## antiperovskite Ca3BiN in Pm-3m, neutral N vacancy
r²SCAN+rVV10 results
ΔM_tot per vacancy: 0.00 Bohr magnetons

## cubic ThRhSb in No. 216, (110) facet
DFT-r2SCAN results
γ_surf: 1.2 J/m2